- Mg8Hg7CdZn16S32 (P-42m): r2SCANh computed band gap with SOC 2.73 eV, crystal density 4.52 g/cm^3, E_hull (compound itself excluded from the hull) 28 meV atom⁻¹
- triclinic Ca10AlTi8NbSi10O50 (P-1, #2): HSE06 computed band gap Eg 4.6 eV
- hexagonal Sc2MgN (P6_3/mmc, #194): r2SCAN modulus of elasticity in shear 39 GPa, E 100 GPa
- orthorhombic Mg7Tl5 (Cmmm, #65), (112) surface plane: r2SCAN workfunction 3.8 eV
- monoclinic Ca2TiIrO6 (P2_1/c, #14): r2SCAN maximum on-site magnetic moment 0.44 μB, magnetic polarization J 0.10 T, modulus of the electron spin polarization P(EF) 100 %, FM stabilisation energy against the most favourable competing order 11 meV per magnetic atom
- Ti3Sn2O10 (Cmm2): r2SCAN+rVV10 crystal density 5.44 g/cm^3, E_hull (compound itself excluded from the hull) 32 meV atom⁻¹, energy of cohesion 6.12 eV/atom
- orthorhombic CaIrO3 (Cmcm, #63), (010) surface plane: RPBE Ead of Cl using RPBE -2.31 eV
- NaErF4 (I41/amd): r2SCAN crystal density 5.83 g/cm^3, E_hull (compound itself excluded from the hull) 19 meV atom⁻¹
- rhombohedral Ni2CuSi4 (R-3m, #166): r2SCAN ΔEf -0.1 eV/atom
- orthorhombic YSc2Sb (Cmcm, #63): PBEsol B0 70 GPa
- monoclinic NdSbO4 (P2_1/c, #14): r2SCAN ΔEf -2.6 eV/atom
- hexagonal ZnZr4N3 (P6_3/mmc, #194): r2SCAN minimum swap energy ΔE_swap over pairs of unlike atoms 2.62 eV
- rhombohedral In6MoO12 (R-3, #148): HSE06 computed band gap Eg 3.7 eV
- tetragonal Ti3Pd5 (P4/mmm, #123): PBEsol net magnetic moment μ 0.0 μB/atom
- orthorhombic BaBiO2Cl (Cmcm, #63): r2SCAN+rVV10 ΔEf -2.3 eV/atom
- tetragonal ordered Zr0.75Ti0.25O2 (I-42m, #121), N in an interstitial position (N(i)): the study of a defect (r2SCAN, against HSE06's band edges) E_f(defect) at EF = (EV + EC)/2 for the most favorable chemical potentials 5.31 eV, energy to form the interstitial from its elemental reservoir at a mid-gap Fermi level 4.28 eV